Computed values

Q: What does HSE06 on r2SCAN geometries give for an O atom (bonded to 1 In, 1 Ga and 1 Zn; 3.30 Å from the defect) at an O vacancy holding one H (charge -1; as H on metal; the missing O was bonded to 2 In, 1 Ga and 1 Zn; nearest metals In at 1.3 Å, In at 2.1 Å, Ga at 2.3 Å, Zn at 2.7 Å and Ga at 3.4 Å) in non-crystalline InGaZnO$_4$ formed by cooling at 3 kelvin per picosecond (remark: such values missed their lab check; a learned potential made the glass; metals trap two of the electrons, and in HSE06 such forms are almost never as stable as charge +1)?
A: The ¹⁷O quadrupolar coupling constant C_Q is 4.56 MHz.